Computed values

(11-20) Nb₂CuCS₂ surface in P3m1, thickness t = 6.6 Å by DFT-PBEsol → N(E) within ~0.2 eV of EF 0.335 states/eV per atom
Au-Ag compound Au₅Ag in P-62m, (10-10)-oriented surface, thickness t = 17.2 Å by r²SCAN+SOC → N(E) within ~0.2 eV of EF 0.295 states/eV per atom